Calculated properties

Crystal; Functional; Result
trigonal Ge₂As₂Te₅ (0001)/SiO₂ (001) (P4₁2₁2) heterostructure; r2SCAN+rVV10 with HSE06 band edges; "hole barrier from the film into the substrate 3.74 eV; electron barrier from the substrate into the film -3.36 eV"
InSb₀.₃₁₂₅P₀.₆₈₇₅/GaSb heterojunction, pseudomorphic on GaSb(001); HSE06 + spin-orbit coupling; "hole barrier from the first layer into the second layer -0.420 eV; computed bandgap of the second layer 0.589 eV"